TaSn2 (space group Fddd), (010) surface, 7.3 Å film by r²SCAN+SOC → density of states N(E) averaged over approximately EF ± 0.2 eV 0.546 states/eV per atom
NbMo2Se4Te2 (space group Cm, #8), two-dimensional crystal, 1L by HSE06+D3(BJ) → density of states N(E) averaged over approximately EF ± 0.2 eV 0.292 states/eV per atom
Fe5Sb4 (space group I4/m, #87), (110) slab, d_slab = 19.6 Å by GGA-PBEsol → density of states N(E) averaged over approximately EF ± 0.2 eV 0.979 states/eV per atom, spin polarization ratio near the Fermi energy -32.61 %, largest on-site spin moment 2.084 Bohr magnetons
BaCa2Mg, (110) film, about 12 Å thick (on the ordered crystal's own axes) by MS0 → density of states N(E) averaged over approximately EF ± 0.2 eV 1.093 states/eV per atom
Ti5In (space group Amm2), (010) surface, 5.9 Å film by r²SCAN (remark: doubtful: the cells may differ in a second way, such as a distortion that only some of them made, so their differences needn't come from the stated change) → density of states N(E) averaged over approximately EF ± 0.2 eV 1.427 states/eV per atom
BaIrNiZn (space group R3m, #160), (11-20) slab, d_slab = 8.5 Å by GGA-PBEsol → density of states N(E) averaged over approximately EF ± 0.2 eV 0.807 states/eV per atom
V2Ni3 (space group Cmcm, #63) by PBEsol+SOC → density of states N(E) averaged over approximately EF ± 0.2 eV 1.100 states/eV per atom, largest on-site spin moment 0.464 Bohr magnetons, max. abs. orbital moment on a single atom 0.011 Bohr magnetons
HfTiV2O8 (space group Cmmm, #65), (010) slab, d_slab = 9.9 Å by GGA-PBEsol → density of states N(E) averaged over approximately EF ± 0.2 eV 0.361 states/eV per atom, spin polarization ratio near the Fermi energy 99.94 %, largest on-site spin moment 1.128 Bohr magnetons
Y6AuSe5 (space group C2/m), (010) surface, 12.1 Å film by vdW-DF-C09 → density of states N(E) averaged over approximately EF ± 0.2 eV 0.429 states/eV per atom
Pt3In (space group P63/mmc, #194), (0001) slab, d_slab = 11.5 Å by HSE → density of states N(E) averaged over approximately EF ± 0.2 eV 0.558 states/eV per atom
Hf6CN2 (space group P-31m, #162), (11-20) slab, d_slab = 5.6 Å by vdW-DF3-opt2 → density of states N(E) averaged over approximately EF ± 0.2 eV 1.132 states/eV per atom
BaNiGa2 (space group Cmcm, #63), (001) slab, d_slab = 14.1 Å by r²SCAN+rVV10 → density of states N(E) averaged over approximately EF ± 0.2 eV 0.622 states/eV per atom